a-In–Ga–Zn–O with cation ratio In:Ga:Zn = 2:3:1, O atom (bonded to 2 Ga; 3.48 Å from the defect) at interstitial H (charge -1; as a hydroxyl; nearest metals Ga at 2.4 Å, Ga at 2.8 Å, Zn at 2.8 Å, In at 2.9 Å and In at 3.1 Å) by DFT (r2SCAN) (remark: not checked against measurements; a learned potential made the glass; it may ionize in a larger cell; metals trap two of the electrons, and in HSE06 such forms are almost never as stable as charge +1; includes a lasting rearrangement of the glass; without the cell's charged background, about 0.2 eV higher per unit of positive charge; with the core hole its sign may differ) → initial-state ΔBE(O 1s) vs. the O mean in the defect-free film -0.66 eV, ΔEB(O 1s, initial state) with respect to the same site in the defect-free cell 0.15 eV